First-principles data

According to r2SCAN+rVV10, lautite (CuAsS) [Pnma] has a plasma frequency along c of 0.25 eV and a highest plasma frequency of any direction of 0.47 eV.